Computed values

When the gas-phase proton-transfer reaction MoO2F2 + HCl → MoO2ClF + HF is calculated with transition-state theory with Eckart tunneling on PBE0-D3(BJ)//ωB97X-D3(BJ) (remark: the same calculation in ωB97M-V missed its lab check on rates), the log10(k∞/cm³ molecule⁻¹ s⁻¹) at 100 °C is -18.1, the log10(k∞/cm³ molecule⁻¹ s⁻¹) at 200 °C is -17.1, the log10(k∞/cm³ molecule⁻¹ s⁻¹) at 300 °C is -16.4 and the log10(k∞/cm³ molecule⁻¹ s⁻¹) at 400 °C is -15.9.
We ran r2SCAN meta-GGA on the C–Mg complex (C_Si–Mg_Si) in α-quartz silicon dioxide (charge -2, C1 symmetry, local vibrational mode: the 3rd highest of 4, in a phonon gap) and found that its modal KE fraction (O neighbour, 1.44 Å from defect C) is 0.23, its mode kinetic energy fraction on the defect C is 0.20, its squared amplitude of the normalized mass-weighted eigenvector on a nearby Si atom (larger value of 2 such atoms) is 0.17, its modal KE fraction (O neighbour, 1.45 Å from defect C) is 0.14, its squared amplitude of the normalized mass-weighted eigenvector on a nearby Si atom (smaller value of 2 such atoms) is 0.13 and its modal KE fraction (O neighbour, 1.27 Å from defect C) is 0.04.